Calculated properties

Se on O's site in bixbyite In2O3 (Ia-3) (charge +4, Se relaxed off the site, like an interstitial beside a vacancy, no free-carrier scattering, 1e20 defects/cm³) was studied in PBEsol (partly with r2SCAN force constants) + T-matrix and Boltzmann transport (remark: the same calculation in r2SCAN missed its lab check on dopants that give free carriers; the defect's scattering is probably a little low), where its κ_lat at 300 K with the defect modeled as a pure force-constant perturbation equals 7.25 W/(m·K).
Ir_{Zn} in rhombohedral indium gallium zinc oxide (R3m) (modeled as ordered, 1 x 10^20 defects per cm^3 of charge +3, ignoring phonon scattering by free carriers, mean over all directions) was studied in PBEsol (partly with r2SCAN force constants) + T-matrix and Boltzmann transport (remark: the same calculation in r2SCAN missed its lab check on dopants that give free carriers; the defect's scattering is probably a little low; the real, disordered material conducts heat much less well), where its κ_lat at 300 K with the defect modeled as a pure force-constant perturbation equals 16.6 W/(m·K).
Within HSE06 (partly with r2SCAN force constants) + T-matrix and Boltzmann transport, Cd_{Si} in 4H-silicon carbide (P63mc) (4H phase, 1×10²⁰ defects/cm³ on Si h sites, +1 charge state, spin moment 3 μ_B each, excluding scattering by free carriers, isotropic average) (remark: the same calculation in r2SCAN missed its lab check on dopants that give free carriers; the defect's scattering is probably a little low; leaves out scattering by the defect's spin or reorientation; from a small supercell, whose images affect the defect strongly) is found to have a phonon thermal conductivity k_ph at 300 K for a Casimir length of 20 nm of 25.5 W/(m·K), a phonon thermal conductivity k_ph at 300 K for a Casimir length of 100 nm of 54.2 W/(m·K) and a phonon thermal conductivity k_ph at 300 K for a Casimir length of 1000 nm of 87.5 W/(m·K).